DFT results

The reaction Ru(tmm)(CO)3 → Ru(tmm)(CO)2* + CO (Ru(tmm)(CO)3 = tricarbonyl(trimethylenemethane)ruthenium) at a full inhibitor layer of 2,2,6,6-tetramethyl-3,5-heptanedione (enol) (bound by Hthd + OH* → C11H19O2* + H2O; 1.4 per nm²), less one molecule per cell, on a-SiO2 with a surface OH coverage of 4.1 per nm² (surface cell area 1.45 nm², p = 10 Pa) was studied in transition-state theory on HSE06-D3(BJ)//r²SCAN+rVV10 (remark: not checked against measurements; from a constrained structure, not a true saddle; one patch of a glass that a learned potential made; the constraint may raise the top; the slab has a lower form; with estimated vibrations), where its log10 of the first-order rate constant for reaction of the adsorbed species, in s⁻¹, at 250 °C equals -10.1.
Within r²SCAN, F occupying the oxygen site in a-InGaZnO4 cooled from the melt at 3 K/ps (O site with Ga–O = 1.84 Å and In–O = 2.06, 2.12 Å before defect formation, EF = E_CBM, chemical potentials from ½F2 and ½O2) (remark: a learned potential made the glass; not checked against measurements; one site in one model; in a larger cell the conduction band may take its electrons) is found to have a defect formation energy E^f[X^q] for q = -1 of 1.21 eV.
Within r²SCAN+rVV10//rev-vdW-DF2, MoO2Cl2 adsorbed on Mo(110) with an Cl precoverage of 8.0 nm⁻² (slab area 1.12 × 10⁻¹⁴ cm² per cell) (remark: a rough estimate, and no saddle; the path's top lies elsewhere) is found to have an energy barrier for the molecule to penetrate the adlayer, relative to the gas phase of -0.01 eV.
the reaction Ru(EtCp)(dmpd)* → Ru(cyclo[C(CHCH3)CHCHCHCH])(dmpd)* + H* on Ru(0001) precovered with 1.3 (EtCp) per nm² (1.59 nm² cell, dmpd: 2,4-dimethylpentadienyl) was studied in rev-vdW-DF2 (remark: this method missed its lab check on clean surfaces' barriers), where its energy barrier for the surface reaction from the adsorbed initial state equals 0.46 eV and its TS energy shift, covered minus clean surface, gas-referenced equals 0.45 eV.
The etch step (*Si)2(*SiCl)SiCl + HCl(g) → (*Si)2SiCl2 + *SiHCl (HCl breaking the Si-Si dimer bond) on Si(100)-(2×1), with one Cl on each dimer atom (1.18 nm² cell) was studied in rev-vdW-DF2//r²SCAN+rVV10 (remark: r2SCAN+rVV10 missed its lab check on barriers; a lower path may exist), where its activation barrier relative to the adsorbed state equals 1.58 eV, its transition state energy with respect to the separated reactants equals 1.44 eV, its transition-state energy relative to the final state, ETS − EFS equals 1.48 eV and its overall activation barrier (maximum energy increase from any state to a subsequent one) equals 1.58 eV.
wz-AlN:Mg,Hf with 8.33% Mg and 8.33% Hf as percentages of all cation sites ((0001) film, in-plane biaxial strain +1%, a single quasi-random Al40Mg4Hf4N48 configuration) was studied in PBEsol (remark: the same calculation in r2SCAN+rVV10 missed its lab check), where its thickness coupling coefficient kt² equals 16.2 %.
An oxygen divacancy in monoclinic HfO2 (charge +1, spin 1/2, on the O site with 4 Hf at a mean 2.20 Å and the O site with 3 Hf at a mean 2.08 Å, about C1 symmetry, nucleus: O with 4 Hf at 2.16 to 2.27 Å, 6.05 Å from the atom with the most spin) was studied in HSE06, where its p-projected spin magnetization within the atom's PAW sphere equals 0.005 electrons.
The reaction O-H* + Mo(NtBu)2(NMe2)2 → O-Mo(NtBu)2(NMe2)* + HNMe2 (Mo(NtBu)2(NMe2)2 = bis(tert-butylimido)bis(dimethylamido)molybdenum) at a full inhibitor layer of acetylacetone (enol) (bound by Hacac + OH* → C5H7O2* + H2O; 3.6 per nm²) on a-Al2O3 with a surface OH coverage of 7.2 per nm² (1.11 nm² of surface per supercell) was studied in ωB97M-V//r²SCAN+rVV10 (remark: not checked against measurements; a surface atom is drawn up, over an unknown barrier; an unconfirmed saddle; crowded by its periodic images; one patch of a glass that a learned potential made; the slab has a lower form), where its activation energy from the adsorbed state equals 1.57 eV.